Simulation summary

Task: estimate the harmonic transition-state theory on optB88-vdW//rev-vdW-DF2 result for the reaction Ru(EtCp)(dmpd)* + O* → Ru(cyclo[C(CH2CH3)CCHCHCH])(dmpd)* + OH* on Ru(10-15) precovered with 5.9 O per nm² (1.69 nm² cell, dmpd: 2,4-dimethylpentadienyl) (remark: the same calculation in rev-vdW-DF2 missed its lab check on clean surfaces' barriers; the layer rearranges into a higher form than its reference, and a lower one may exist; the barrier may be far too high, as the path may not begin at the reactant's lowest pose; the search may have missed a lower arrangement of the layer; may be too fast, as any rise to the separated fragments isn't counted).
Answer: log10 of the forward rate constant in s⁻¹ at 200 °C, per site at unit coverages -6.4, log10 of the forward rate constant in s⁻¹ at 300 °C, per site at unit coverages -3.1 and log10 of the forward rate constant in s⁻¹ at 400 °C, per site at unit coverages -0.8

Task: estimate the harmonic transition-state theory on optB88-vdW//rev-vdW-DF2 result for the reaction Rh(hfac)(CO)2* → Rh(CO)2* + hfac* on Rh(111) precovered with 15.9 Zn per nm² (1.57 nm² cell, hfac: hexafluoroacetylacetonate) (remark: the same calculation in rev-vdW-DF2 missed its lab check on clean surfaces' barriers; may be too fast, as any rise to the separated fragments isn't counted).
Answer: log10 of the rate constant of the forward reaction in s⁻¹ at 200 °C 9.4, log10 of the rate constant of the forward reaction in s⁻¹ at 300 °C 10.2, log10 of the rate constant of the forward reaction in s⁻¹ at 400 °C 10.7 and log10 of the reactive sticking coefficient at 300 °C 0.0